{"compound": "amorphous In-Ti oxide (In:Ti = 5:1)", "method": "r²SCAN", "remark": "a learned potential made the glass; not checked against measurements; sensitive to soft modes", "ionic part of the static dielectric constant": 13.9}